Calculated properties

interstitial C near the interface of SiO2 on the polar faces of 4H-SiC (model 3), 1.9 Å into the 4H-SiC from interface 1, the Si face, (0001), of 4H-SiC against SiO2, bonded to 1 C + 2 Si at charge +2, bonded to 4 Si at charge -2 by HISS (remark: one site in one model; the defect moves or rebonds away from this site; its depth differs with its charge; the same calculation in HSE06 missed its lab check) -> (+1/0) charge transition level above the VBM of 4H-SiC 1.52 eV, (0/-1) charge transition level above the VBM of 4H-SiC 2.38 eV, (-1/-2) charge transition level above the VBM of 4H-SiC 3.45 eV